Computed values

r2SCAN meta-GGA run on hexagonal Hf2S (space group P6_3/mmc, no. 194), no spin finished: theoretical band gap = 0.00 eV
r2SCAN, for its lowest face run on tetragonal IrFeMg (space group P4/nmm, no. 129) finished: surface energy = 0.61 J/m^2, work function = 3.10 eV
r2SCAN meta-GGA run on triclinic Mo3Nb8CrO32 (space group P1, no. 1) finished: net magnetization = 0.00 μB per atom
r2SCAN+U run on monoclinic V2ZrO6(11-2) (space group Cm, no. 8) (remark: perhaps lowered by a distortion) finished: E_surf = 0.86 J/m^2